## LaAuCu2 [#63]
GGA-PBEsol results
density of states N(E) averaged over approximately EF ± 0.2 eV: 0.532 states/eV per atom
total-energy difference E − E_Amm2: 6.70 meV per atom

## YAuSnS3 [Cmcm], +1.5% biaxial strain in the (001) plane
GGA-PBEsol results
hole conductivity effective mass (directional harmonic mean): 0.348 m_0
strain energy per atom: 2.468 meV per atom
mean biaxial stress (tension positive): 1.167 GPa

## TiMo2S6 [Cm]
LDA results
density of states N(E) averaged over approximately EF ± 0.2 eV: 0.364 states/eV per atom

## Sc2N3 [P-3m1], on the lattice of U2N3
r²SCAN+SOC results
density of states N(E) averaged over approximately EF ± 0.2 eV: 0.951 states/eV per atom